Calculated properties

compound & symmetry & case & method & remark & defect formation energy [eV] \\
\hline
tetragonal Ti$_{2}$VGe$_{2}$ & P4/mbm & neutral Ge-on-vanadium antisite defect, vs. pure elements, 30 atoms/cell & DFT (LDA) & doubtful: it includes the strain energy of another functional's geometry & 1.29 \\
Co3NiP4 & Pm & neutral Ni vacancy, 32-atom cell, from the pure elements & r2SCAN+rVV10 & - & 1.16 \\